DFT results

TaSi₂ [P6₂22, hexagonal], isolated [21̄1̄0] nanowire with a diameter of 1.18 nm, made, periodic Ta₁₂Si₂₄ cell of 36 atoms, current parallel to the wire, at 300 K | r²SCAN (remark: not checked against measurements; partly reconstructed from the ideal cut; magnetic here, unlike the bulk, perhaps spuriously) | Sharvin conductance 2.78 G₀ | ballistic electrical conductance divided by cross-section area 0.198 ×10¹⁵ S/m² | ratio of ballistic conductance per cross-sectional area to that of the bulk 0.531 | σ/σ_bulk in the constant relaxation time approximation with τ = τ_bulk 0.257 | majority-spin fraction of the ballistic conductance 46 %
OH-terminated bixbyite In₂O₃(111) with a bridging OH density of 3.4 nm⁻², C atom (in C2H6In; bonded to 3 H and In; C-In 2.14 Å) of the adsorbed product of the step O-H* + InMe3 → O-InMe2* + CH4, at a coverage of 0.56/nm² | HSE06 ΔSCF on r²SCAN+rVV10 geometries (remark: not checked against measurements; the product may have lower forms) | C 1s core-level shift relative to C bonded to 3 H and In in gas-phase InMe3 -1.45 eV